binary-encounter-Bethe (BEB) theory on Hartree-Fock orbitals with an ωB97M-V threshold run on gaseous WCl5, name: tungsten pentachloride (remark: not checked against measurements; Hartree-Fock's electronic state may differ from DFT's) finished: peak total electron-impact ionisation cross-section = 18.4 Å², incident electron energy at maximum ionization cross section = 74 eV
binary-encounter-Bethe (BEB) theory on Hartree-Fock orbitals with an ωB97M-V threshold run on gaseous HfCl2Br2, name: dibromodichlorohafnium (remark: not checked against measurements; Hartree-Fock's electronic state may differ from DFT's) finished: peak total electron-impact ionisation cross-section = 16.6 Å², incident electron energy at maximum ionization cross section = 68 eV
binary-encounter-Bethe (BEB) theory on Hartree-Fock orbitals with an ωB97M-V threshold run on gaseous IrO2Br2, name: dibromodioxoiridium (remark: not checked against measurements; its ionization threshold is unsure; Hartree-Fock's electronic state may differ from DFT's) finished: peak total electron-impact ionisation cross-section = 13.7 Å², incident electron energy at maximum ionization cross section = 78 eV
binary-encounter-Bethe (BEB) theory on Hartree-Fock orbitals with an ωB97M-V threshold run on gaseous WF5(NH2), name: amidopentafluorotungsten (remark: not checked against measurements; Hartree-Fock's electronic state may differ from DFT's) finished: peak total electron-impact ionisation cross-section = 10.0 Å², incident electron energy at maximum ionization cross section = 118 eV
binary-encounter-Bethe (BEB) theory on Hartree-Fock orbitals with an ωB97M-V threshold run on gaseous (CH2SiH3)2, name: 1,4-disilabutane finished: peak total electron-impact ionisation cross-section = 13.7 Å²
binary-encounter-Bethe (BEB) theory on Hartree-Fock orbitals with an ωB97M-V threshold run on gaseous MoOBr4, name: tetrabromooxomolybdenum (remark: not checked against measurements; Hartree-Fock's electronic state may differ from DFT's) finished: peak total electron-impact ionisation cross-section = 19.6 Å², incident electron energy at maximum ionization cross section = 68 eV
binary-encounter-Bethe (BEB) theory on Hartree-Fock orbitals with an ωB97M-V threshold run on gaseous Se(OEt)2, name: diethoxoselenium (remark: not checked against measurements) finished: peak total electron-impact ionisation cross-section = 17.1 Å², incident electron energy at maximum ionization cross section = 78 eV
binary-encounter-Bethe (BEB) theory on Hartree-Fock orbitals with an ωB97M-V threshold run on gaseous GeCl2(PMe3), name: dichloro(trimethylphosphine)germanium (remark: not checked against measurements) finished: peak total electron-impact ionisation cross-section = 21.8 Å², incident electron energy at maximum ionization cross section = 68 eV
binary-encounter-Bethe (BEB) theory on Hartree-Fock orbitals with an ωB97M-V threshold run on gaseous InH3(NCMe), name: (acetonitrile)trihydridoindium (remark: not checked against measurements) finished: peak total electron-impact ionisation cross-section = 11.4 Å², incident electron energy at maximum ionization cross section = 74 eV
binary-encounter-Bethe (BEB) theory on Hartree-Fock orbitals with an ωB97M-V threshold run on gaseous SnHMe3, name: hydridotrimethyltin (remark: not checked against measurements) finished: peak total electron-impact ionisation cross-section = 13.6 Å², incident electron energy at maximum ionization cross section = 66 eV
binary-encounter-Bethe (BEB) theory on Hartree-Fock orbitals with an ωB97M-V threshold run on gaseous BH3(NCMe), name: (acetonitrile)trihydridoboron (remark: not checked against measurements) finished: peak total electron-impact ionisation cross-section = 9.23 Å², incident electron energy at maximum ionization cross section = 72 eV
binary-encounter-Bethe (BEB) theory on Hartree-Fock orbitals with an ωB97M-V threshold run on gaseous n-C6H14, name: hexane finished: peak total electron-impact ionisation cross-section = 16.2 Å²
binary-encounter-Bethe (BEB) theory on Hartree-Fock orbitals with an ωB97M-V threshold run on gaseous Ru(NH3), name: ammineruthenium (remark: not checked against measurements; Hartree-Fock's electronic state may differ from DFT's; a ground state's spin is unsure) finished: peak total electron-impact ionisation cross-section = 10.1 Å², incident electron energy at maximum ionization cross section = 62 eV
binary-encounter-Bethe (BEB) theory on Hartree-Fock orbitals with an ωB97M-V threshold run on gaseous Bi(OMe)3, name: trimethoxobismuth (remark: not checked against measurements) finished: peak total electron-impact ionisation cross-section = 16.7 Å², incident electron energy at maximum ionization cross section = 82 eV
binary-encounter-Bethe (BEB) theory on Hartree-Fock orbitals with an ωB97M-V threshold run on gaseous HfCp2F2, name: bis(cyclopentadienyl)difluorohafnium (remark: not checked against measurements; Hartree-Fock's electronic state may differ from DFT's) finished: peak total electron-impact ionisation cross-section = 25.4 Å², incident electron energy at maximum ionization cross section = 82 eV
binary-encounter-Bethe (BEB) theory on Hartree-Fock orbitals with an ωB97M-V threshold run on gaseous AlCl2(NMe3), name: dichloro(trimethylamine)aluminium (remark: not checked against measurements) finished: peak total electron-impact ionisation cross-section = 19.2 Å², incident electron energy at maximum ionization cross section = 70 eV
binary-encounter-Bethe (BEB) theory on Hartree-Fock orbitals with an ωB97M-V threshold run on gaseous FeBr(CO)2, name: bromodicarbonyliron (remark: not checked against measurements; Hartree-Fock's electronic state may differ from DFT's; a ground state's spin is unsure) finished: peak total electron-impact ionisation cross-section = 11.7 Å², incident electron energy at maximum ionization cross section = 82 eV
binary-encounter-Bethe (BEB) theory on Hartree-Fock orbitals with an ωB97M-V threshold run on gaseous SiMe2(OEt), name: ethoxodimethylsilicon (remark: not checked against measurements) finished: peak total electron-impact ionisation cross-section = 15.8 Å², incident electron energy at maximum ionization cross section = 74 eV
binary-encounter-Bethe (BEB) theory on Hartree-Fock orbitals with an ωB97M-V threshold run on gaseous SnMe3Et, name: ethyltrimethyltin (remark: not checked against measurements) finished: peak total electron-impact ionisation cross-section = 18.6 Å², incident electron energy at maximum ionization cross section = 70 eV
binary-encounter-Bethe (BEB) theory on Hartree-Fock orbitals with an ωB97M-V threshold run on gaseous nPrNH2, name: propylamine finished: peak total electron-impact ionisation cross-section = 10.7 Å²
binary-encounter-Bethe (BEB) theory on Hartree-Fock orbitals with an ωB97M-V threshold run on gaseous GeHF2Cl, name: chlorodifluorogermane finished: peak total electron-impact ionisation cross-section = 7.42 Å²
binary-encounter-Bethe (BEB) theory on Hartree-Fock orbitals with an ωB97M-V threshold run on gaseous SiH2(OMe), name: dihydrido(methoxo)silicon (remark: not checked against measurements) finished: peak total electron-impact ionisation cross-section = 8.08 Å², incident electron energy at maximum ionization cross section = 74 eV
binary-encounter-Bethe (BEB) theory on Hartree-Fock orbitals with an ωB97M-V threshold run on gaseous Ta(NH2)2, name: diamidotantalum (remark: not checked against measurements; Hartree-Fock's electronic state may differ from DFT's) finished: peak total electron-impact ionisation cross-section = 11.0 Å², incident electron energy at maximum ionization cross section = 66 eV
binary-encounter-Bethe (BEB) theory on Hartree-Fock orbitals with an ωB97M-V threshold run on gaseous InMe(NCO), name: (isocyanato)(methyl)indium (remark: not checked against measurements) finished: peak total electron-impact ionisation cross-section = 11.0 Å², incident electron energy at maximum ionization cross section = 83 eV